Compound, Space group, Case, Method, Remark, Result
"4H-SiC(0001), with one OH on each top Si atom", -, "reaction O-H* + MoO2Cl2 → O-MoOCl2(OH)*, 0.98 nm² cell, gas at 10 Pa", transition-state theory on optB88-vdW//r²SCAN+rVV10, r2SCAN+rVV10 missed its lab check on sticking probabilities; a higher saddle may lie on the way; a lower path may exist; an unconfirmed saddle; on the hexagonally stacked one of this polytype's two terraces; with estimated vibrations, log10 of the forward rate constant from the adsorbed state (s⁻¹) at 250 °C -3.5
bare Co(0001), -, "reaction Hf(NMe2)4 → Hf(NMe2)3* + NMe2* (Hf(NMe2)4 = tetrakis(dimethylamido)hafnium) at a full inhibitor layer of acetylacetone (enol) (bound by Hacac → C5H7O2* + ½ H2; 2.7 per nm²), 1.47 nm² cell, gas at 10 Pa", transition-state theory on optB88-vdW//r²SCAN+rVV10, "not checked against measurements; a structure isn't fully relaxed; from a constrained structure, not a true saddle; with estimated vibrations", log10 of the forward rate constant from the adsorbed state (s⁻¹) at 250 °C -25.2
amorphous InGaZnO4, -, "Zn atom (neighbours O at 1.98, 2.03, 2.07, 2.13 and 2.25 Å; nearest metal Ga at 3.02 Å; 2.31 Å from the defect) at interstitial H (charge 0; as H on metal; nearest metals Zn at 1.8 Å, Zn at 2.3 Å, In at 3.2 Å, Ga at 3.2 Å and In at 3.3 Å)", DFT-r2SCAN, a learned potential made the glass; the structure isn't a minimum in HSE06; the isotropic part lacks core polarization; this form is never the stable one in HSE06, contact hyperfine coupling to the Zn-67 nucleus -13.6 MHz; ⁶⁷Zn hyperfine principal value (smallest in magnitude) -10.1 MHz; ⁶⁷Zn HFC tensor principal value of intermediate magnitude -14.9 MHz; principal ⁶⁷Zn HFCC (largest in magnitude) -15.8 MHz
MoSi2 (moly disilicide), I4/mmm, "isolated [110] wire in vacuum, 0.95 nm in diameter,, 24 atoms per unit cell, composition Mo8Si16, T = 300 K, transport along the wire axis", DFT-r2SCAN, "not checked against measurements; partly reconstructed from the ideal cut; magnetic here, unlike the bulk, perhaps spuriously; functionals differ widely on its moments; another spin state competes; the k-mesh may miscount a channel", conductance in the ballistic limit 3.61 G₀; area-normalized ballistic conductance 0.395 ×10¹⁵ S/m²; (G_bal/A)/(G_bal/A)_bulk 3.51; conductivity normalised by its bulk value at the same constant τ 1.56; majority-spin fraction of the ballistic conductance 51 %
GaAs (gallium monoarsenide), F-43m, "relaxed [100] tensile loading at a fixed hydrostatic pressure of 8 GPa, with the pressurized crystal as the stress and strain reference", DFT-r2SCAN, -, volume change at 1% tensile strain 0.3 %; volume change at 2.5% tensile strain 0.7 %; volume change at 5% tensile strain 1.5 %; volume change at 7.5% tensile strain 2.4 %; volume change at 10% tensile strain 3.4 %; volume change at 12.5% tensile strain 4.4 %
bare Ru(0001), -, "surface Ru atom (bonded to H and 9 Ru; level with the adsorbate-free surface's top heavy atom; one of 6 alike) beside reacted SiH3(NiPr2) (split into C6H14NSi (on Ru) and 3 × H (on Ru)), coverage 0.99 per nm²", r²SCAN+rVV10, other products may be lower, bond distance R(Ru–H) 1.86 angstrom; d_min(Ru–Ru) 2.58 angstrom; longest Ru–Ru bond 2.74 angstrom
"bare Al(110) following chlorine adsorption, 13.3 × 10¹⁴ cm⁻² Cl added", -, "reaction HCl(g) → Cl(surface) + 1/2 H2(g), in-plane supercell area: 0.90 nm2", rev-vdW-DF2//r²SCAN+rVV10, "r2SCAN+rVV10 missed its lab check; a rebuilt layer, which a real surface needn't reach", average reaction energy from zero to this coverage -1.38 eV
Zn-doped rocksalt Al0.67Sc0.33N with 18.8% cation substitution and charge-compensating vacancies on 6.25% of the nitrogen sites, -, "relaxed lattice parameters and positions (zero stress), one Al23Sc16Zn9N45 SQS, no configurational averaging", r²SCAN+rVV10, -, effective coordination of N atoms 5.5; average bond length lav of N 2.093 angstrom
elementary step Mo(NH2)Br3* → Mo(NH)Br3* + H* on β-Mo2N(001) (Mo/N termination), -, -, optB88-vdW//rev-vdW-DF2, this method puts whole depositions too far uphill; the program warned about an electronic state, ΔE_rxn (species adsorbed separately) 0.06 eV
α-quartz silicon(IV) oxide, -, "interstitial N (N_i), optimal growth conditions for doping, N at -1.03 eV on a chemical-potential scale where the pure element is 0", r²SCAN with HSE06 band edges, a lower state may be missing; not checked against measurements, formation energy at the VBM for charge state +2 2.15 eV; formation energy at the VBM for charge state +1 3.35 eV; formation energy at the VBM for charge state 0 5.58 eV; formation energy at the VBM for charge state -1 10.31 eV; formation energy at the VBM for charge state -2 17.34 eV; defect formation energy with EF halfway between the VBM and CBM 5.58 eV
N on O's site in a stack of monoclinic HfO2(010) between W(110) electrodes, -, "d = 1.5 Å from the electrode's outermost plane, interface 1, 1 Hf + 2 W coordination, 9.4×10¹³ cm^-2", DFT-PBEsol, one site in one model; the defect moves or rebonds away from this site, "electron transfer to the electrode from the defect (QTAIM/Bader), number of electrons -0.34; net Bader charge of the N atom -1.61 e"
pristine α-Al2O3(0001), -, "O atom (bonded to O and Al of the surface) of adsorbed atomic O, coverage = 0.73/nm2", r²SCAN ΔSCF on r²SCAN+rVV10 geometries, "not checked against measurements; less sure, as electrons probably drifted into a level that the hole pulls down", shift in O 1s core ionisation energy relative to oxygen attached to 2 H in H2O gas -3.36 eV; screening term in ΔEB(O 1s) relative to O bound to 2 H in H2O(g) -3.79 eV
antipolar orthorhombic (Pbca) HfO2 with Ca on 3.12% of the cation sites and compensating vacancies on 1.56% of the O sites, -, "clamped to the polar phase's (001) plane at +2% biaxial strain, in its own lowest orientation, one quasi-random Hf31CaO63 cell", DFT-r2SCAN, not checked against measurements, computed band-gap energy (counting any defect levels) 4.7 eV
MoO2Cl2 on hydroxylated monoclinic HfO2(-111) with 2.3 terminal and 2.3 bridging OH per nm², -, "intact molecule, surface coverage 0.76 nm^-2", rev-vdW-DF2//r²SCAN+rVV10, not checked against measurements, ΔE_ads (negative means binding) -1.90 eV
Cu (copper), Fm-3m, "interstitial O (O_i), supercell with 108 lattice sites", DFT-r2SCAN, not checked against measurements, energy by which it is favoured over off-centre substitutional O on the Cu site (bulk reservoir for any replaced atom) 0.25 eV
cleavage of the Si–O bond by aqueous HF2⁻ in the Si(OSiH3)(OH)F-OSiH3 cluster model of SiO2, -, "3 additional explicit H₂O, etchant at 1 mol L⁻¹, associative reaction path", LC-ωPBE-D3(BJ)/SMD//B3LYP-D4, this method missed its lab check, "relative Gibbs energy of the pre-reactive complex (25 °C, separated reactants as zero) 20.5 kJ mol⁻¹; free energy of TS1 with respect to the isolated reactants at 25 °C (Si–F formation with 2 H transfers) 41.2 kJ mol⁻¹; relative Gibbs energy of the intermediate adduct (25 °C, separated reactants taken as zero) 17.1 kJ mol⁻¹; ΔG‡ of the second TS (Si–O scission with H transfer, 25 °C) measured from the separated reactants 52.6 kJ mol⁻¹; G(product complex) − G(separated reactants) at 25 °C 10.4 kJ mol⁻¹"